DFT results

Within PBE0-D3(BJ)/SMD//B3LYP-D4, H$_2$PO$_4$⁻ attack on Zn(OH)(H$_2$O)$_2$–OZn(OH)(H$_2$O)$_2$ with Zn–O bond rupture in water (molecular model of indium, gallium, zinc or tin oxides such as IGZO or ITO) (3 further explicit waters, etchant at 1 mol/L, an alternative to the lowest path found, a path on which the metal first binds the new group) (remark: this method missed its lab check; the metal has fewer neighbors than in many solids, so may react far more easily than its film; the metal may hold too few waters; ωB97M-V's barriers on metals are below measured ones; forms with a further bridge, which can be much lower, were left out) is found to have a Gibbs free energy of activation ΔG‡ at 25 °C for the greatest climb from the reactants or any previously reached minimum of 20.2 kJ/mol. Within DFT (PBEsol), P segregant at the Σ11 (332)[1$\bar{1}$0] STGB in fcc Cu (one solute atom per 1.20 nm²) (remark: only its sign in r2SCAN was checked against measurements) is found to have a Rice-Wang change in work of separation per solute atom, solute at its most stable site on either fracture surface (negative if embrittling) of -0.72 eV. Within r2SCAN meta-GGA, interstitial Mg in amorphous Na$_2$Si$_2$O$_5$ (mean over cells' lowest sites) (remark: not checked against measurements; a learned potential made the glass; a charge between them is left out, as it didn't stay on the guest) is found to have a (2+/0) charge transition level above the VBM of 3.47 eV. an isolated Rh adatom at the A-type step (square microfacet) of Ni(111) was studied in RPBE (remark: the same calculation in r2SCAN+rVV10 missed its lab check on metal adatoms), where its ΔE$_{ads}$ at the bottom of the step, from the free atom (negative for exothermic adsorption) equals -4.626 eV.